r²SCAN with semicore states gives an O atom (bonded to 1 In and 2 Ga at 1.86 to 2.17 Å) in amorphous InGaZnO4 of low density (5.53 g/cm³) (defect-free, quenched sample 2) (remark: such values missed their lab check; a learned potential made the glass) a quadrupole coupling C_Q of ¹⁷O of 3.62 MHz.